1. InAl$_2$N$_3$ (space group No. 156), +3% [11-20] uniaxial strain, lateral dimensions fixed: PET-OMat-S (machine-learned potential) lowest optical phonon at the zone centre (negative if imaginary) 113.7 cm⁻¹
2. lithium bromide, two-dimensional (2D) nanosheet, in-plane strain: +1.6%, biaxial: PBE+D4 lowest optical phonon at the zone centre (negative if imaginary) 62.24 cm⁻¹
3. AgCu$_2$In (space group No. 216): PET-OMat-S (machine-learned potential) lowest optical phonon at the zone centre (negative if imaginary) 104.1 cm⁻¹
4. MoSeTe, sheet, +1% biaxial strain in its plane: PBE lowest optical phonon at the zone centre (negative if imaginary) 132.9 cm⁻¹
5. trigonal BaSi2 (space group P-3m1), -4.5% biaxial strain in the (0001) plane: r²SCAN lowest optical phonon at the zone centre (negative if imaginary) 139.0 cm⁻¹
6. merenskyite (palladium ditelluride): PET-OMAD-S (machine-learned potential) lowest optical phonon at the zone centre (negative if imaginary) 70.64 cm⁻¹
7. Ca$_2$ZrSnO$_6$ (space group No. 87): rigid-ion Morse (force field) lowest optical phonon at the zone centre (negative if imaginary) -157.4 cm⁻¹
8. NbCoAl2 (space group P4/mmm): PET-OMat-S (machine-learned potential) lowest optical phonon at the zone centre (negative if imaginary) 123.4 cm⁻¹
9. V$_5$SnN$_6$ (space group No. 12): PET-OMat-S (machine-learned potential) lowest optical phonon at the zone centre (negative if imaginary) -190.3 cm⁻¹
10. AgCuIn (space group No. 156): SevenNet-l3i5 (machine-learned potential) lowest optical phonon at the zone centre (negative if imaginary) 26.83 cm⁻¹
11. ordered Ga$_{0.25}$Sc$_{0.75}$N (space group No. 47): PBEsol (remark: doubtful) lowest optical phonon at the zone centre (negative if imaginary) 92.88 cm⁻¹
12. gallium arsenide, (001)-plane biaxial strain: +3%, cell clamped out of plane: revPBE lowest optical phonon at the zone centre (negative if imaginary) 231.9 cm⁻¹
13. NbSiC$_2$ (space group No. 186): PBEsol lowest optical phonon at the zone centre (negative if imaginary) 83.71 cm⁻¹
14. SrAg$_2$ZrSe$_4$ (space group No. 35): r²SCAN (remark: doubtful: it relaxed to a cell whose proportions differ from the given one's by over 8%) lowest optical phonon at the zone centre (negative if imaginary) 38.75 cm⁻¹
15. antifluorite rubidium sulfide, under biaxial strain of -2% in the (001) plane: MACE-MPA-0 (machine-learned potential) lowest optical phonon at the zone centre (negative if imaginary) 75.12 cm⁻¹
16. MgTa$_{11}$Si$_8$ (space group No. 83): PET-OMat-S (machine-learned potential) lowest optical phonon at the zone centre (negative if imaginary) 91.37 cm⁻¹
17. Mo3ZnN (space group Pm-3m): PET-OMat-S (machine-learned potential) lowest optical phonon at the zone centre (negative if imaginary) -35.29 cm⁻¹
18. ordered Ge$_{0.75}$Si$_{0.25}$ (space group No. 187), uniaxial [0001] strain of -2%: Tersoff (force field) lowest optical phonon at the zone centre (negative if imaginary) 74.32 cm⁻¹
19. Co4N (space group Pm-3m): PBE lowest optical phonon at the zone centre (negative if imaginary) 102.3 cm⁻¹
20. ordered In$_{0.5}$Ga$_{0.5}$Se (space group No. 160), under biaxial strain of -2.4% in the (0001) plane: LDA lowest optical phonon at the zone centre (negative if imaginary) 47.46 cm⁻¹
21. Au$_2$GeO$_2$ (space group No. 15): MACE-MPA-0 (machine-learned potential) lowest optical phonon at the zone centre (negative if imaginary) 34.92 cm⁻¹
22. HfW$_2$S$_3$Se$_3$, two-dimensional (2D) nanosheet, in-plane strain: +0.5%, biaxial: SevenNet-0 (machine-learned potential) lowest optical phonon at the zone centre (negative if imaginary) 51.26 cm⁻¹
23. D019 yttrium trialuminide (space group No. 194): r²SCAN lowest optical phonon at the zone centre (negative if imaginary) 131.3 cm⁻¹
24. MgRuO$_3$ (space group No. 15): MACE-MPA-0 (machine-learned potential) lowest optical phonon at the zone centre (negative if imaginary) 53.20 cm⁻¹
25. tetragonal WSi2 (space group I4/mmm): SevenNet-0 (machine-learned potential) lowest optical phonon at the zone centre (negative if imaginary) 192.4 cm⁻¹
26. Zn$_2$PI (space group No. 160), 0.5 GPa: PBEsol lowest optical phonon at the zone centre (negative if imaginary) 45.11 cm⁻¹
27. W$_2$SiC (space group No. 123), lattice parameters set to Ta$_2$SiC values: PET-OMAD-S (machine-learned potential) lowest optical phonon at the zone centre (negative if imaginary) -161.1 cm⁻¹
28. Sc3InN4 (space group C2/m): PBE lowest optical phonon at the zone centre (negative if imaginary) 128.8 cm⁻¹, mean electronic relative permittivity 9.673, long-wavelength refractive index (mean over directions) 3.110
29. half-Heusler NbCoSb (space group F-43m): rVV10 lowest optical phonon at the zone centre (negative if imaginary) 181.2 cm⁻¹
30. alumina (space group No. 148), +2% [0001] uniaxial strain, lateral dimensions fixed: PBEsol lowest optical phonon at the zone centre (negative if imaginary) 270.4 cm⁻¹, mean electronic relative permittivity 3.162, long-wavelength refractive index (mean over directions) 1.778; vs measured: unstrained Al2O3 (phase not stated): electronic permittivity 3.1, refractive index 1.76 (mean index)
31. delta-tungsten mononitride (space group No. 187): r²SCAN lowest optical phonon at the zone centre (negative if imaginary) 475.2 cm⁻¹
32. B2Al2N3P (space group Pmm2): LDA lowest optical phonon at the zone centre (negative if imaginary) 86.84 cm⁻¹